DFT results

Within HSE06, Ba2TbSbO6 (space group Fm-3m) is found to have a heat of formation of -2.74 eV per atom.
C3 Na2 O9 Tl4 (space group Cm) was studied in r2SCAN, where its heat of formation equals -1.41 eV per atom.
Within r²SCAN+rVV10, ordered Hf<sub>0.5</sub>Zr<sub>0.5</sub>OS (space group P4mm) is found to have a heat of formation of -2.83 eV per atom.
Within PBEsol, Al2 Dy2 Ga5 Ge5 (space group P1) is found to have a heat of formation of -0.23 eV per atom.
Fe5 Li2 O8 (space group P1) was studied in r²SCAN+U, where its heat of formation equals -1.73 eV per atom.
Within r2SCAN, GdRu2Ge2 (space group I4/mmm) is found to have a heat of formation of -0.69 eV per atom.
Within PBE, As1 Li1 Na2 (space group Cmcm) is found to have a heat of formation of -0.47 eV per atom.
BaLuHgF7 (space group I4mm) was studied in r2SCAN, where its heat of formation equals -3.47 eV per atom.
H2 Mo1 (space group P6<sub>3</sub>mc) was studied in r2SCAN, where its heat of formation equals 0.07 eV per atom.
H1 Li1 O6 Ta2 (space group Pmn2<sub>1</sub>) was studied in r²SCAN+rVV10, where its heat of formation equals -2.73 eV per atom.
Within r²SCAN+rVV10, ordered CsSr<sub>0.5</sub>Ca<sub>0.5</sub>Br<sub>3</sub> (space group C2/m) is found to have a heat of formation of -2.27 eV per atom.
Within r2SCAN, B4 La1 Lu1 Os4 (space group F222) is found to have a heat of formation of -0.49 eV per atom.